MnBi2Te4, 2D sheet by RPBE => ionization energy 4.79 eV
Cd3SeTe2 in I-4m2, under uniaxial strain of -1.2% in the [100] direction by PET-OMAD-S (machine-learned potential) => volume 32.0 Å³/atom